DFT results

formula	space group	case	functional	remark	top zone-centre optical mode [cm⁻¹]
ScMn$_{2}$Si$_{2}$	I4/mmm, tetragonal	-	PET-OMat-S (machine-learned potential)	without LO-TO splitting	461
AgHSe	Aem2, orthorhombic	-	PBEsol+D3(BJ)	without LO-TO splitting	2198
Na$_{3}$In$_{3}$SeS$_{5}$	P31m, trigonal	-	PET-OMAD-S (machine-learned potential)	without LO-TO splitting	273
MgCd2ZnSe4	Pm	-	DFT-r2SCAN	without LO-TO splitting	278
LaNi2Al3	P6/mmm	-	DFT-HSE06	without LO-TO splitting	418
Ge$_{3}$C	R$\bar{3}$m, rhombohedral	+2.4% biaxial strain in the (0001) plane	DFT-PBEsol	without LO-TO splitting	623
CoIrGe$_{2}$Si$_{2}$	R$\bar{3}$m, rhombohedral	-	DFT-PBEsol	without LO-TO splitting	324
RbLiSe	P$\bar{6}$m2, hexagonal	-	DFT-PBEsol	without LO-TO splitting	356
Ruddlesden-Popper Sr$_{3}$Fe$_{2}$O$_{6}$	-	+1.5% shear strain between [001] and [110]	rigid-ion Morse (force field)	not the ground state; without LO-TO splitting	644
CuYTe$_{2}$	I$\bar{4}$2d, tetragonal	on the lattice of CuInTe2	DFT-PBEsol	without LO-TO splitting	207
H$_{3}$SBr	R3m, rhombohedral	-	PBEsol+D4	without LO-TO splitting	2050
lead metatantalate (PbTa$_{2}$O$_{6}$)	P4/mmm, tetragonal	-	DFT-r2SCAN	without LO-TO splitting	886
MoAlGe	P3$_{2}$12, trigonal	on the lattice of MoSiGe	DFT-PBEsol	without LO-TO splitting	382
Sc$_{3}$Pd$_{2}$Ni	P4/mmm, tetragonal	-	SG4	without LO-TO splitting	249
InGa$_{2}$N$_{3}$	I$\bar{4}$m2, tetragonal	-	DFT-PBEsol	without LO-TO splitting	643
ordered AlAs$_{0.4}$Sb$_{0.6}$	I$\bar{4}$m2, tetragonal	+2% biaxial strain in the (001) plane	DFT-PBEsol	without LO-TO splitting	341